formula; space group; system; theory; result
HgZnGeTe4; I-4; -; r²SCAN+rVV10; V/N 32.1 Å³ per atom
Cs4CdGa12Sb6P4; I-43m; -; r²SCAN; B0 52 GPa
MgZn2BeTe4; I-4; -; MPB, on r²SCAN with the gap of HSE06; smallest centre-to-centre separation of a waveguide pair at λ = 633 nm 630 nm
ZnSnTe2; R3m; temperature: 300; r²SCAN+rVV10; "r2SCAN-BTE phonon thermal conductivity at room temperature, maximised over all directions 2.47 W/m·K; average LTC at room temperature excluding isotope scattering, from r2SCAN Boltzmann transport calculations 2.17 W/m·K; 4ph scattering rate Γ_4ph normalised by the total rate for heat-carrying modes at room temperature (BTE with r2SCAN force constants) 13.0 %; κ-weighted median phonon MFP (r2SCAN, BTE, 300 K) 21.2 nm; κ_lat along the a axis at room temperature from the phonon Boltzmann equation in r2SCAN 2.47 W/m·K; κ_lat,b (300 K, BTE, r2SCAN) 2.47 W/m·K"
Cs4BaSr3Sb3AsO12; P3; -; r²SCAN; "κ_lat along the a axis at room temperature from the phonon Boltzmann equation in r2SCAN 1.36 W/m·K; κ_lat,b (300 K, BTE, r2SCAN) 1.36 W/m·K; r2SCAN BTE lattice thermal conductivity along c at room temperature 0.50 W/m·K; κ-weighted median phonon MFP (r2SCAN, BTE, 300 K) 20.3 nm; average LTC at room temperature excluding isotope scattering, from r2SCAN Boltzmann transport calculations 1.07 W/m·K; r2SCAN-BTE phonon thermal conductivity at room temperature, maximised over all directions 1.36 W/m·K"
CoGe2(331) surface; Fm-3m; nonmagnetic calculation; r²SCAN; surface energy σ 1.17 J m-2
FeO; C2/m; -; r²SCAN, an upper bound; "polar well depth 0.0 meV per atom; ferroelectric switching barrier 0.0 meV per atom"
Mg2Ga2Sb2TeSe; Pm; -; r²SCAN+rVV10; B0 48 GPa